{"compound": "CsMoO3", "space_group": "Pm-3m", "system": "on the lattice of CsMoF3", "method": "PBEsol", "net magnetic moment μ [μ_B/atom]": 0.00}
{"compound": "TiCo2Al", "space_group": "P4/mmm", "system": "-3% uniaxial strain along [001]", "method": "r2SCAN", "net magnetic moment μ [μ_B/atom]": 0.26, "experiment": "unstrained TiCo2Al (L2_1 Heusler, Fm-3m): saturation moment per atom 0.185 μB"}